{"formula": "Cs3Li2UBr9", "sg": "#164", "xc": "r2SCAN+U", "theoretical band gap E_g [eV]": 1.6}
{"formula": "CsGeAsCl6", "sg": "#149", "xc": "r2SCAN+rVV10", "enthalpy of formation [eV/atom]": -1.2}
{"formula": "KZn4(BO3)3", "sg": "P2/c", "xc": "r2SCAN with spin–orbit coupling", "SOC-induced valence-band spin splitting [meV]": 0.00, "spin-splitting parameter α of the valence band [eV Å]": 0.00, "CB spin splitting [meV]": 0.00, "spin-splitting coefficient α_CB [eV Å]": 0.00}
{"formula": "PbRuF7", "sg": "#2", "xc": "r2SCAN+rVV10", "average volume of lead atoms by Bader partitioning [Å³]": 20.6, "average volume of ruthenium atoms by Bader partitioning [Å³]": 9.1, "average volume of fluorine atoms by Bader partitioning [Å³]": 12.7}